First-principles data

[r2SCAN+rVV10] bare TiN(100), H2O adsorbed on a full inhibitor layer of acetic acid (bound by AcOH → C2H3O2* + ½ H2; 5.6 per nm²), 1.78 nm² cell: shortest distance from the molecule's H to the surface's O = 1.97 Å, net Bader charge of the adsorbed molecule = -0.02 e
[r2SCAN+rVV10] amorphous SiO₂ surface with an OH density of 4.1 nm⁻², Mo(C6H6)2 adsorbed on a full inhibitor layer of (dimethylamino)trimethylsilane (bound by SiMe3(NMe2) + H* → SiC3H9* + C2H7N; 2.8 per nm²), 1.45 nm² cell (remark: one patch of a glass that a learned potential made; the slab has a lower form): shortest distance from the molecule's H to the surface's O = 2.49 Å, height of the precursor's Mo above the undisturbed layer's top heavy atom = 1.8 Å, net Bader charge of the adsorbed molecule = 0.01 e
[r2SCAN+rVV10] amorphous Al₂O₃ surface with an OH density of 7.2 nm⁻², H2O adsorbed on a full inhibitor layer of butylphosphonic acid (bound by BuPO3H2 + OH* → PC4H10O3* + H2O; 5.4 per nm²), 1.11 nm² cell (remark: one patch of a glass that a learned potential made; the reference surface relaxed to a lower form; the slab has a lower form): shortest distance from the molecule's H to the surface's O = 1.79 Å, net Bader charge of the adsorbed molecule = -0.01 e
[r2SCAN+rVV10] amorphous Si3N4 with 4.3 NH2 and 4.3 NH per nm², H2O adsorbed on a full inhibitor layer of acetylacetone (enol) (bound by Hacac + NH2* → C5H7O2* + NH3; 3.4 per nm²), 1.16 nm² cell (remark: one patch of a glass that a learned potential made; the slab has a lower form): shortest distance from the molecule's H to the surface's O = 1.76 Å, net Bader charge of the adsorbed molecule = -0.03 e
[r2SCAN+rVV10] amorphous Ta₂O₅ surface with an OH density of 4.7 nm⁻², tricarbonyl(trimethylenemethane)ruthenium adsorbed on a full inhibitor layer of acetylacetone (enol) (bound by Hacac + OH* → C5H7O2* + H2O; 3.1 per nm²), 1.27 nm² cell (remark: one patch of a glass that a learned potential made; the slab has a lower form): shortest distance from the molecule's H to the surface's O = 2.56 Å, height of the precursor's Ru above the undisturbed layer's top heavy atom = 0.3 Å, net Bader charge of the adsorbed molecule = -0.01 e